First-principles data

RPA@r²SCAN predicts that MgPdO3 in P6322 has an energy of formation of -1.33 eV per atom. optB88-vdW gives GeSnC3 in R-3m an energy of formation of 0.90 eV per atom. MS-B86bl gives Sr6AsN in C2/m (remark: doubtful: it includes the strain energy of another functional's geometry) an energy of formation of -0.44 eV per atom. HSE06 hybrid DFT predicts that Ba6S5Te in C2/m has an energy of formation of -2.25 eV per atom. SCAN predicts that ordered HgS0.25Se0.25Te0.5 in I-42m (remark: doubtful: it includes the strain energy of another functional's geometry) has an energy of formation of -0.15 eV per atom. r2SCAN meta-GGA predicts that ordered Hf0.75Ti0.25Ir in Imm2 has an energy of formation of -0.96 eV per atom. DFT-LDA gives ordered In0.5Ga0.5SbO4 in P-1 an energy of formation of -1.66 eV per atom. PBEsol+D3(BJ) predicts that ordered In2S0.5Se1.5Te in R3m (remark: doubtful: it includes the strain energy of another functional's geometry) has an energy of formation of -0.38 eV per atom. r²SCAN+D3(BJ) predicts that Ti2N2O in Cmc21 (remark: doubtful: it includes the strain energy of another functional's geometry) has an energy of formation of -2.02 eV per atom. r2SCAN meta-GGA gives PbB2ZrS5O in P1 an energy of formation of -1.16 eV per atom. SCAN gives Pt5InSi in P4/mmm (remark: doubtful: it includes the strain energy of another functional's geometry) an energy of formation of -0.66 eV per atom. HSE06 hybrid DFT predicts that Ca2Mg2AsSe2Cl in Imm2 has an energy of formation of -1.60 eV per atom. MACE-MPA-0 (machine-learned potential) gives ordered Mg0.6Cd0.4Se in R-3m an energy of formation of -0.92 eV per atom. r2SCAN meta-GGA gives NbRu3RhAl3 in Amm2 an energy of formation of -0.83 eV per atom. HSE06 hybrid DFT predicts that TaNb2C2 in Immm has an energy of formation of -0.72 eV per atom. r2SCAN meta-GGA gives SrScTe3 in C2/m an energy of formation of -1.42 eV per atom.